Compound	Case	Method	Remark	Optical permittivity along a	Optical permittivity along b	Optical permittivity along c
anatase polymorph of TiO2	(100) film at -2% biaxial strain, space group Imma, the ideal anatase cell's axes	DFT (PBEsol)	the same calculation in PBEsol on the r2SCAN+rVV10 structure missed its lab check	6.64	7.06	6.20
(Ga, Sb) co-doped rutile TiO2 with 4 Ga and 4 Sb on Ti sites in 8 formula units	lowest-energy configuration found, zero stress, space group P-421m, axes of the ideal rutile cell with a ≤ b	PBEsol on r2SCAN+rVV10 geometries	this method missed its lab check	4.47	4.47	4.78
(Sc, W) co-doped rutile TiO2 with 2 Sc and 1 W on Ti sites in 8 formula units	lowest-energy configuration found, zero stress, space group Imm2, ideal rutile axes a ≤ b	DFT (PBEsol)	the same calculation in PBEsol on the r2SCAN+rVV10 structure missed its lab check	6.24	6.24	7.23
rutile-phase TiO2 containing 1 Pb in place of Ti and 1 vacant O site per 8 formula units	most stable of the configurations tested, unstressed, monoclinic Cm, axes as in ideal rutile with a ≤ b	PBEsol on r2SCAN+rVV10 geometries	this method missed its lab check; the rutile cell is partly reconstructed	6.67	6.67	7.33
rutile TiO2 with 2 Y for Ti and 1 O vacancy in 8 formula units	lowest arrangement found, (110) film at +2% biaxial strain, space group Imm2, the ideal rutile cell's axes a ≤ b	PBEsol on r2SCAN+rVV10 geometries	this method missed its lab check; for one orientation of the dopants	5.48	5.48	6.02
a (100) superlattice of anatase TiO2 and ZrO2	2 and 1 cation planes in turn, stress-free, space group C2/m, the ideal anatase cell's axes	DFT (PBEsol)	the same calculation in PBEsol on the r2SCAN+rVV10 structure missed its lab check	6.14	5.97	5.64
Ruddlesden-Popper Sr3Ti2O7 with 2 Ti replaced by Zr per 2 formula units	lowest arrangement found, stress-free, space group P21/m, the ideal Ruddlesden-Popper cell's axes a ≤ b	PBEsol on r2SCAN+rVV10 geometries	this method missed its lab check; its symmetry isn't settled	4.89	4.89	4.77
TiO2 (anatase, 8 f.u.) with Ti partially replaced by 1 Al and 1 P	space group P1, fully optimized lattice, most stable atomic arrangement found, axes referred to ideal anatase with a ≤ b	PBEsol on r2SCAN+rVV10 geometries	this method missed its lab check	5.70	5.30	5.15